DFT results

Formula	System	Theory	Remark	Thermodynamic threshold (T = 0 K) [eV]
gas-phase dissociative ionization e⁻ + MoO(acac)2 → Mo(acac)2 + O⁺ + 2 e⁻	acac: acetylacetonato	r²SCAN-D4//ωB97X-D3(BJ)	not checked against measurements	19.61
reaction CF₃I(g) + e⁻ → CF₃⁻(g) + I(g)	-	CCSD(T)//ωB97X-D3(BJ)	not checked against measurements	0.48
the gas-phase dissociative ionization e⁻ + HfEt(NMe2) → HfEt + NMe2⁺ + 2 e⁻	-	PBE0-D3(BJ)//ωB97X-D3(BJ)	not checked against measurements; the spin-orbit correction may lower a closed shell slightly too much; a ground state's spin is unsure; the ion is taken intact, though it has a lower isomer	12.59
the gas-phase ion-pair formation e⁻ + TiF2Cl → TiF2⁺ + Cl⁻ + e⁻	-	B2GP-PLYP-D3(BJ)//ωB97X-D3(BJ)	not checked against measurements	9.14